Computed values

| Compound | Space group | Case | Theory | Calculated E_gap [eV] |
|---|---|---|---|---|
| LiAg₃Cl₄(100) surface | No. 12 | 19.1 Å thick layer | PBE | 1.59 |